{"compound": "PHF₂", "space_group": "P2₁2₁2₁", "system": "-2.25% biaxial strain in the (001) plane, other dimensions held", "method": "vdW-DF-cx", "E_strained − E_unstrained [meV per atom]": 1.710, "direction-averaged in-plane stress σip (positive for tension) [GPa]": -1.069}
{"compound": "BaMoP₂O₈", "space_group": "C2/m", "system": "+1% biaxial strain in the (001) plane", "method": "PET-OMat-S (machine-learned potential)", "E_strained − E_unstrained [meV per atom]": 1.186, "direction-averaged in-plane stress σip (positive for tension) [GPa]": 1.262}
{"compound": "WMo6CrN8", "space_group": "Pm", "system": "-2% biaxial strain in the (001) plane", "method": "PET-OMat-S (machine-learned potential)", "E_strained − E_unstrained [meV per atom]": 17.62, "direction-averaged in-plane stress σip (positive for tension) [GPa]": -14.86}
{"compound": "alpha-GeTe", "system": "+3% biaxial strain in the (0001) plane", "method": "WC", "E_strained − E_unstrained [meV per atom]": 14.30, "direction-averaged in-plane stress σip (positive for tension) [GPa]": 2.648}
{"compound": "MnP-type PdSn", "system": "+1% biaxial strain in the (010) plane, other dimensions held", "method": "MACE-MPA-0 (machine-learned potential)", "E_strained − E_unstrained [meV per atom]": 2.018, "direction-averaged in-plane stress σip (positive for tension) [GPa]": 1.579}
{"compound": "MgCd₂S₃", "space_group": "P6₃mc", "system": "+1% biaxial strain in the (10-10) plane", "method": "PET-MAD-S 1.6 (machine-learned potential)", "E_strained − E_unstrained [meV per atom]": 1.168, "direction-averaged in-plane stress σip (positive for tension) [GPa]": 0.771}
{"compound": "ordered ZnS₀.₆₂₅Se₀.₃₇₅", "space_group": "P3m1", "system": "-1% uniaxial strain along [1-100]", "method": "PET-OMat-S (machine-learned potential)", "E_strained − E_unstrained [meV per atom]": 0.537, "uniaxial stress σ (positive in tension) [GPa]": -0.819}
{"compound": "PdCoOS", "space_group": "R3m", "system": "-1% biaxial strain in the (11-20) plane", "method": "PET-MAD-S 1.6 (machine-learned potential)", "E_strained − E_unstrained [meV per atom]": 2.814, "direction-averaged in-plane stress σip (positive for tension) [GPa]": -3.636}